Calculated properties

When the reaction 2 Co(Me-amd)2(g) + SiH2Cl2(g) → Co2Si(s) + 2 HMe-amd(g) + 2 CH3NCNCH3(g) + C2H4(g) + 2 HCl(g) (HMe-amd: N,N'-dimethylacetamidine, Me-amd: N,N'-dimethylacetamidinate) is calculated with ωB97M(2) with measured sublimation enthalpies and rev-vdW-DF2's formation energy of the solid (remark: the same calculation in ωB97M-V missed its lab check), the ΔH_rxn(298 K) is 1.52 eV. When Ta2Si (space group I4/mcm) (0.2 at.% excess Ta) is calculated with RPBE + transition-state theory with r2SCAN vibrations (remark: the same calculation in r2SCAN missed its lab check on diffusion in compounds; a lower path may exist), the activation energy for net-transport (non-tracer) diffusion of whole formula units along the c axis at 300 °C is 2.21 eV, the log10[D_f.u. (cm² s⁻¹)] for net mass transport, not tracer diffusion, at 100 °C, ∥ c is -33.3, the log10[D_f.u. (cm² s⁻¹)] for net mass transport, not tracer diffusion, at 300 °C, ∥ c is -22.9 and the log10[D_f.u. (cm² s⁻¹)] for net mass transport, not tracer diffusion, at 400 °C, ∥ c is -20.0. We ran LAK on r2SCAN geometries on an O atom (bonded to 2 In and 1 Ga; to 3 In and 1 Ga without the defect; 2.91 Å from the defect) at an O vacancy (charge +2; the missing O was bonded to 3 In; nearest metals In at 2.3 Å, In at 2.4 Å, In at 2.5 Å, In at 2.8 Å and Ga at 3.7 Å) in amorphous In-Ga mixed oxide with a molar In-to-Ga ratio of 3:1 (remark: such values missed their lab check; a learned potential made the glass) and found that its NQCC C_Q for ¹⁷O is 4.10 MHz. We ran HSE06 on substitutional N at the O site in a-InGaZnO with In:Ga:Zn = 1:1:2 (originally four-coordinate O site, 2.04 Å to In, 2.07 Å to Zn, 2.10 Å to Zn, 2.17 Å to In) (remark: a learned potential made the glass; not checked against measurements, and a related check on crystals missed; one site in one model) and found that its incorporation energy of ½N₂ into the O vacancy (initial charge 0, final charge -1, Fermi energy at the CBM, negative if exothermic) is 0.91 eV and its incorporation energy of ½N₂ into the O vacancy (initial charge +2, final charge -1, Fermi energy at the CBM, negative if exothermic) is -0.42 eV. We ran a collision-limit estimate on r2SCAN-D4//PBE0-D3(BJ) on the gas-phase reaction Hf(SiMe3)(NMe2)3 → Hf(NMe2)3 + SiMe3 (remark: not checked against measurements) and found that its upper bound on log10(k∞/s⁻¹) at 200 °C is -9.0, its upper bound on log10(k∞/s⁻¹) at 300 °C is -4.0 and its upper bound on log10(k∞/s⁻¹) at 400 °C is -0.4. When the gas-phase reaction B(iBu)Cl2 → BCl2 + iBu is calculated with PBE0-D3(BJ) (remark: not checked against measurements), the enthalpy of bond dissociation at 298 K is 419.2 kJ mol⁻¹ and the reaction entropy at a temperature of 298 K and a pressure of 1 bar is 188 J/(mol K). We ran PBEsol on Sn on Ti's site next to a vacancy of Ti in alpha-Ti (space group P63/mmc) (in the lowest form on its migration path) (remark: a rival form or path lies close; this method missed its lab check) and found that its V_rel is -2.9 Å3. When a boron dopant on a nitrogen site in YAl₃N₄ (space group Cm) (ordered alloy, 2a site coordinated by 2 Al and 2 Y at an average distance of 1.99 Å) is calculated with r2SCAN with HSE06 band edges, the most positive stable charge state is 5 e and the lowest value of q among the stable charge states is -1 e. We ran PBEsol on rescaled r2SCAN geometries (VASP) on Pb_Ag at the (111) intrinsic stacking fault in silver (space group Fm3̄m) (with respect to the same site in the bulk) (remark: not checked against measurements) and found that its site energy ΔE in a hexagonal (ABA) stacking environment, 1.2 Å from the central plane of the planar defect is -0.060 eV and its segregation energy in a cubic-stacked layer 3.6 Å from the fault centre is -0.025 eV. When a C atom (bonded to O, and to Ru of the surface) of intact adsorbed CO on Ru(0001) surface with a monolayer of hydrogen adsorbed at fcc hollow sites (0.99 nm⁻² coverage) is calculated with r2SCAN ΔSCF on r2SCAN+rVV10 geometries, the binding energy of the C 1s photoemission line (zero at the Fermi level, calibrated using one measured line) is 286.08 eV. When the aqueous cleavage of the Hf-O bond of Hf(OH)3-OTi(OH)3 (a cluster model of doped or mixed HfO2) by HF (microsolvated by 3 extra waters, 1 mol/L etchant, metal binds the entering ligand first) is calculated with LC-ωPBE-D3(BJ)/SMD//B3LYP-D4 (remark: this method missed its lab check; includes the metal's uptake of water; the metal may hold too few waters; forms with a further bridge, which can be much lower, were left out), the free energy of the pre-reaction complex with respect to the isolated reactants at 25 °C is -58.5 kJ mol⁻¹, the Gibbs free energy of the first transition state (Hf-F bond formation) relative to the separated reactants at 25 °C is -21.9 kJ mol⁻¹, the relative free energy ΔG of IM1 at 25 °C (bond still intact, new ligand other than water at the metal centre, separated reactants taken as zero) is -94.7 kJ mol⁻¹, the Gibbs energy ΔG of transition state 2 (transfer of hydrogen) relative to the infinitely separated reactants at 25 °C is -49.9 kJ mol⁻¹, the relative Gibbs energy ΔG of INT2 (bond uncleaved, incoming non-water group bound to the metal, 25 °C, separated reactants as zero) is -74.8 kJ mol⁻¹ and the ΔG(separated reactants → Hf-O cleavage TS3) at 25 °C is -25.1 kJ mol⁻¹. We ran LAK + Boltzmann transport with a constant mean free path on BaPdGe₃ (space group I4mm) (cell and coordinates from the r²SCAN meta-GGA) (remark: not checked against measurements) and found that its transverse orbital magnetoresistance ratio averaged over three axes for field times mean free path of 100 T nm is 1.4 %, its transverse orbital magnetoresistance ratio averaged over three axes for field times mean free path of 1000 T nm is 41 %, its orbital Δρ/ρ (B ∥ I, three-axis average, Bℓ = 100 T nm) is 0.71 % and its orbital Δρ/ρ (B ∥ I, three-axis average, Bℓ = 1000 T nm) is 15 %.